First-principles data

r2SCAN meta-GGA run on iron tetraboride in Pnnm finished: shear modulus μ = 206 GPa, Young's modulus = 498 GPa
r2SCAN meta-GGA run on Sr3In2UO9 in P21/c, (010) surface finished: surface energy = 1.19 J/m^2